| Crystal | Space group | Case | Functional | Minimum over k of Ec(k) − Ev(k) in r2SCAN-based G0W0 [eV] | Difference between the direct and fundamental band gaps (G0W0 from r2SCAN) [eV] |
|---|---|---|---|---|---|
| wurtzite beryllium sulfide | P63mc | - | G0W0@r²SCAN | 6.99 | 1.58 |
| Hf3 O9 Ra2 Sr1 | P21/c | - | G0W0@r²SCAN | 5.82 | 0.00 |
| F2 Na1 Nb1 O2 | P21/c | - | G0W0@r²SCAN | 5.94 | 0.13 |
| NaBaP | P-62m | start: r²SCAN | G0W0@r²SCAN | 1.83 | 0.00 |